Simulation summary

Compound & Symmetry & Case & Functional & Cleavage energy [J m⁻²] \\
\hline
TaS2H & R3m, rhombohedral & 2D sheet, number of layers: 4 & MACE-MPA-0+D3(BJ) (machine-learned potential) & 0.5 \\
ZrSSe & P2/m, monoclinic & 2D sheet, number of layers: 2 & rVV10 & 0.4 \\
Mo2SSeTe2 & C2/m, monoclinic & 2D sheet, number of layers: 2 & HSE06+D3 & 0.4 \\
GeSbTe3 & R3m & sheet, 1 layer & r2SCAN+rVV10 & 0.4 \\
TeAsI & P2_1/m, monoclinic & 2D sheet, number of layers: 2 & HSE06+D3 & 0.2 \\
SbAt3 & R-3, rhombohedral & 2D sheet, 1 monolayer & rVV10 & 0.3 \\
NbWSnS6 & Cm & sheet, 2 layers & rVV10 & 0.4 \\
germanium telluride (GeTe) & R-3m, rhombohedral & 2D sheet, number of layers: 2 & rVV10 & 0.4 \\